Calculated properties

Within vdW-DF2, Me3Al on the unpassivated W(110) surface (molecular adsorption, coverage 0.88 nm⁻²) (remark: the same calculation in r2SCAN+rVV10 missed its lab check; counts from the monomer, though the vapour can be largely dimers; at best metastable, as a reacted form is lower in r2SCAN+rVV10) is found to have a binding energy to the surface (negative if bound) of -0.82 eV. Within r2SCAN+rVV10//rev-vdW-DF2, atomically adsorbed iodine on O-covered RuAl(100) (Al-terminated, initial O coverage 20.5 per nm²) (1.07 nm² of surface per periodic cell) (remark: the same calculation in rev-vdW-DF2 missed its lab check on clean surfaces; the surface itself rearranges; the layer rearranges into a lower form than its reference; may include a further rebuilding of the surface) is found to have a ΔE_ads (negative for stable adsorption) of -2.35 eV and a ΔE_ads relative to the clean surface (positive = weaker adsorption) of 0.75 eV.